First-principles data

Q: What does HSEsol give for W<sub>4</sub>Rh<sub>5</sub>Zn (101) in P4/mmm, tetragonal (5.4 Å slab)?
A: The work function φ is 4.30 eV.

Task: estimate the PET-OMat-S+D3(BJ) (machine-learned potential) result for a neutral H monovacancy (V<sub>H</sub>) in CsH in P-6m2, hexagonal (supercell size: 36 atoms, chemical potential limit: Cs-rich).
Answer: formation energy 0.29 eV

Task: estimate the PBEsol+D3(BJ) result for the (100) surface of Mg2InBi in Pmmn (10.5 Å film).
Answer: work function φ 3.67 eV

Q: What does MACE-MPA-0 (machine-learned potential) give for Fe<sub>3</sub>AlSi<sub>2</sub> (110) in P4/mmm, tetragonal (5.8 Å slab)?
A: The specific surface energy is 1.88 J/m².

Q: What does r2SCAN+SOC give for the (100) surface of HfZrBi in I4mm (11.2 Å film)?
A: The specific surface energy is 1.56 J/m².

Task: estimate the DFT-r2SCAN result for an Au dopant on a Cu site (Au<sub>Cu</sub>) in BaCuSn in P6<sub>3</sub>/mmc, hexagonal (substitution level 1/8).
Answer: lattice parameter along the a axis 4.529 Å, cell length c 10.29 Å, avg. dopant–NN distance (3 neighbors) 2.747 Å and relative change in volume per atom 0.814 %

Task: estimate the MACE-MPA-0 (machine-learned potential) result for Fe substituting for Mo (FeMo) (site 2 of 2) in orthorhombic ReMo$_2$ZrS$_8$ in Pmm2 (on 1 of 4 sublattice sites) (remark: doubtful: it includes the strain energy of another functional's geometry).
Answer: ΔE<sub>sub</sub> 2.06 eV

Task: estimate the DFT-r2SCAN result for LaLuO<sub>3</sub> (0001) in R-3, rhombohedral (10.2 Å slab).
Answer: CBM depth below vacuum 0.56 eV

Task: estimate the DFT-r2SCAN result for a neutral N monovacancy (V<sub>N</sub>) in GaAl<sub>4</sub>NAs<sub>4</sub> in Cm, monoclinic (50-atom supercell).
Answer: calculated maximum gap around the Fermi energy 0.308 eV and calculated occupied-unoccupied gap 0.308 eV

Task: estimate the DFT-HSE06 result for a neutral Rh antisite on the Al site (Rh<sub>Al</sub>) (8-fold site) in Rh<sub>3</sub>CoAl<sub>4</sub> in P4/mmm, tetragonal (32-atom supercell, referenced to the pure elements) (remark: doubtful: it includes the strain energy of another functional's geometry).
Answer: formation energy 3.34 eV

Task: estimate the DFT-r2SCAN result for CoNi<sub>6</sub>Sb in P4/mmm, tetragonal.
Answer: net magnetic moment μ 0.59 Bohr magnetons per atom

Q: What does PET-MAD-S 1.6 (machine-learned potential) give for Cd<sub>2</sub>Zn<sub>2</sub>Hg<sub>2</sub>S<sub>3</sub>Se<sub>3</sub> in Cm, monoclinic?
A: The cell volume per atom is 25.2 Å³/atom.

Task: estimate the DFT-r2SCAN result for a neutral Co vacancy (site 2 of 4) in TaNb2WCo8 in P3m1 (36-atom cell).
Answer: mean outward relaxation of the nearest neighbours around the defect -0.084 Å and maximum atomic displacement in the host lattice 0.098 Å

Task: estimate the WC result for Sr<sub>2</sub>SnO<sub>4</sub> (110) in Cmce, orthorhombic (7.8 Å slab).
Answer: CBM depth below vacuum 2.51 eV

Task: estimate the DFT-PBEsol result for As substituting for S in MnHgC4N4S4 in I-4 (1 in 8).
Answer: total magnetic moment per cell 11 μB and largest atomic spin magnetic moment 3.857 μB

Q: What does BEEF-vdW give for PdIn<sub>2</sub> (010) in Fddd, orthorhombic (9.8 Å slab) (remark: doubtful: it includes the strain energy of another functional's geometry)?
A: The specific surface energy is 0.69 J/m².

Task: estimate the HISS result for a Fe dopant on a vanadium site (Fe<sub>V</sub>) in VOF<sub>2</sub> in Cc, monoclinic (substitution level 1/8) (remark: doubtful).
Answer: calculated maximum gap around the Fermi energy 3.533 eV

Task: estimate the MACE-MPA-0 (machine-learned potential) result for the (010) surface of Pd3Au4 in Immm (9.8 Å film).
Answer: specific surface energy 1.28 J/m²

Q: What does DFT-PBEsol give for a neutral Br monovacancy (V<sub>Br</sub>) in a sheet of RhPoBr (36-atom supercell)?
A: The work function φ is 4.28 eV.

Q: What does DFT-PBEsol give for Mn<sub>5</sub>Fe<sub>2</sub>Ni<sub>3</sub> (110) in P4/mmm, tetragonal (4.0 Å slab)?
A: The mean nearest-neighbor separation is 2.407 Å, the slab thickness between the outermost nuclei is 3.143 Å and the shortest interatomic distance is 2.370 Å.

Task: estimate the OFR2 result for Ta<sub>2</sub>Rh<sub>3</sub> (010) in Fdd2, orthorhombic (13.1 Å slab).
Answer: work function φ 4.44 eV

Task: estimate the DFT-HSE06 result for the (110) surface of Sc3RuPt2 in P4/mmm (4.6 Å film).
Answer: calculated VBM–CBM gap 0.00 eV

Task: estimate the DFT-r2SCAN result for Nb<sub>3</sub>Mo<sub>13</sub> in Amm2, orthorhombic.
Answer: electronic DOS in a window of about ±0.4 eV centered on the Fermi energy 0.518 states/eV per atom

Q: What does SevenNet-l3i5 (machine-learned potential) give for a neutral Ge vacancy (next to 1 Si and 3 Sn) in Si8Ge3Sn5 in P1 (32-atom cell, from the pure elements)?
A: The formation energy is 1.13 eV.